RPBE on rescaled r2SCAN geometries (VASP) gives Zn substituting for Au at an intrinsic stacking fault (ISF) on (111) in Au (space group Fm-3m) (referenced to the corresponding site in the bulk crystal) (remark: not checked against measurements) an E_seg (hexagonal stacking, 1.2 Å from the fault midplane) of -0.014 eV and a site energy at 3.6 Å from the fault center (cubic stacking) of -0.006 eV. ωB97M-V/C-PCM//B3LYP-D4 gives the wet-etch step in which H3PO4 in water breaks the Si-F bond of SiF3-F (associative pathway, 3 additional explicit waters, etchant concentration 1 mol/L) (remark: this method missed its lab check; the change with temperature is unreliable) a lg(k/s⁻¹) per bond from Eyring theory at 80 °C and c(etchant) = 1 mol/L of 4.5 and a lg(k/s⁻¹) per bond from Eyring theory at 160 °C and c(etchant) = 1 mol/L of 4.3.